Calculated properties

| compound | symmetry | system | theory | strain energy [meV atom⁻¹] | average in-plane stress (tensile positive) [GPa] |
|---|---|---|---|---|---|
| strontium scandium hafnium oxide SrSc2HfO6 | Imm2 | -0.75% (001) biaxial strain | MACE-MPA-0+D3(BJ) (machine-learned potential) | 0.959 | -1.625 |